DFT results

CuLiNd₃O₂₈S₄Te₄Ti in P1, #1 by r²SCAN+U (remark: 4f moments left out; the magnetic order is undecided) -> maximum local magnetic moment 0.71 μB, saturation magnetization 0.02 T, FM stabilisation energy against the most favourable competing order 0.0 meV per magnetic atom
NaNiO₆Si₂ in C2/c, #15 by r2SCAN (remark: the magnetic order is undecided) -> maximum local magnetic moment 0.98 μB, saturation magnetization 0.11 T, FM stabilisation energy against the most favourable competing order 2 meV per magnetic atom
SbSe₃Ti₅ in Cm, #8 by r²SCAN+D3 -> maximum local magnetic moment 0.56 μB, saturation magnetization 0.00 T, unsigned degree of spin polarisation at EF 0.00 %, FM stabilisation energy against the most favourable competing order -8 meV per magnetic atom
Cu₄NiZr₃ in P4/mmm, #123 by r2SCAN -> maximum local magnetic moment 0.61 μB, saturation magnetization 0.12 T, unsigned degree of spin polarisation at EF 3 %, FM stabilisation energy against the most favourable competing order 4 meV per magnetic atom
Ni₇Pt in Fm3̄m, #225 by r2SCAN -> maximum local magnetic moment 0.92 μB, saturation magnetization 0.72 T, unsigned degree of spin polarisation at EF 73 %, FM stabilisation energy against the most favourable competing order 65 meV per magnetic atom
MoHg7As6P6O in P1 by r²SCAN+rVV10 -> maximum local magnetic moment 1.57 μB, saturation magnetization 0.00 T
La₂NRu₂Sc₆Sn₄Sr₂ in P4/mmm, #123 by r2SCAN (remark: the magnetic order is undecided) -> maximum local magnetic moment 0.06 μB, saturation magnetization 0.01 T, unsigned degree of spin polarisation at EF 16 %
Fe₄GaSb in P6̄2m, #189 by PBEsol -> maximum local magnetic moment 1.92 μB, saturation magnetization 0.95 T, unsigned degree of spin polarisation at EF 3 %, FM stabilisation energy against the most favourable competing order 16 meV per magnetic atom
GdMg₁₁NO₃₅Si₁₂ in Pm, #6 by r2SCAN (remark: the magnetic order is undecided) -> maximum local magnetic moment 6.81 μB, saturation magnetization 0.16 T, FM stabilisation energy against the most favourable competing order 0.0 meV per magnetic atom
NaPd₄ in I4/m, #87 by r2SCAN -> maximum local magnetic moment 0.25 μB, saturation magnetization 0.14 T, unsigned degree of spin polarisation at EF 60 %, FM stabilisation energy against the most favourable competing order 8 meV per magnetic atom
Mn₃O₈Pb₂ in C2/m, #12 by r²SCAN+U -> maximum local magnetic moment 2.64 μB, saturation magnetization 0.60 T, FM stabilisation energy against the most favourable competing order 1 meV per magnetic atom
NaLiV2Mo2O12 in C2/m by r²SCAN+rVV10 (remark: the magnetic order is undecided) -> maximum local magnetic moment 0.13 μB, saturation magnetization 0.02 T, unsigned degree of spin polarisation at EF 9 %